{"formula": "gaseous AsH2Br", "xc": "PBE0-D3(BJ)", "As-H distance (centre to ligand) [Å]": 1.522, "As-Br distance (centre to ligand) [Å]": 2.345, "intrinsic atomic orbital charge on the central As [e]": 0.26, "Bader charge on the central As [e]": 0.91}
{"formula": "gaseous AsHBr2", "case": "name: dibromoarsine", "xc": "ωB97X-D3(BJ)", "As-H distance [Å]": 1.519, "As-Br distance (center to ligand) [Å]": 2.320, "Br-As-Br angle [degrees]": 101, "Br-As-H angle [degrees]": 94}
{"formula": "gaseous AsH2Ph", "xc": "PBE0-D3(BJ)", "As-H distance (centre to ligand) [Å]": 1.520, "As-C distance (centre to ligand) [Å]": 1.954, "intrinsic atomic orbital charge on the central As [e]": 0.21, "Bader charge on the central As [e]": 0.85}
{"formula": "gaseous AsH2(NCO)", "case": "name: (isocyanato)arsine", "xc": "ωB97X-D3(BJ)", "As-H distance (center to ligand) [Å]": 1.518, "As-N distance [Å]": 1.853, "H-As-H angle [degrees]": 92, "H-As-N angle [degrees]": 95}
{"formula": "gaseous AsHMe", "case": "name: hydrido(methyl)arsenic", "xc": "ωB97X-D3(BJ)", "As-H distance (center to ligand) [Å]": 1.524, "As-C distance [Å]": 1.962, "C-As-H angle [degrees]": 94}
{"formula": "gaseous AsH2(hmds)", "case": "hmds: bis(trimethylsilyl)amido", "xc": "PBE0-D3(BJ)", "As-H distance (centre to ligand) [Å]": 1.527, "As-N distance (centre to ligand) [Å]": 1.860, "intrinsic atomic orbital charge on the central As [e]": 0.39, "Bader charge on the central As [e]": 1.07}